triclinic CoIrSb₂O₈ (P1̄, No. 2)
functional: MGGAC
calculated bandgap energy: 0.00 eV